Formula	Symmetry	Case	Theory	Remark	Result
Hf2TiGeO8	P2	neutral Ge-on-Hf antisite (site 2 of 2), 36-atom cell, from the pure elements	DFT-r2SCAN	doubtful: two programs disagree under PBEsol	defect formation energy 6.40 eV
tetragonal C5HfZr4	I4/mmm, tetragonal	Vac_C^{×} defect (next to 4 Hf and 2 Zr), 50-atom host supercell	DFT-r2SCAN	-	DOS near E_F (about ±0.4 eV) 0.135 states/eV per atom
MnAsSe4	C2/m	sheet, 1 layer	DFT-HSE06	-	calculated energy band gap 0.00 eV
tetragonal Ba2IrO4	I4/mmm, tetragonal	Cd_Ir defect, 1 of 5 replaced	DFT-PBEsol	-	substitution energy E_sub -1.42 eV